DFT results

[r²SCAN] amorphous InGaZnO4 of low density (4.75 g/cm³), In atom (bonded to 6 O; 3.64 Å from the defect) at an O vacancy (charge 0; the missing O was bonded to 3 In and 1 Ga; nearest metals In at 2.0 Å, Ga at 2.0 Å, In at 2.2 Å, In at 2.5 Å and Zn at 3.5 Å) (remark: such values missed their lab check, which had only other elements; a learned potential made the glass): ¹¹⁵In quadrupolar coupling constant C_Q = 255 MHz, asymmetry ηQ of the quadrupole coupling tensor = 0.61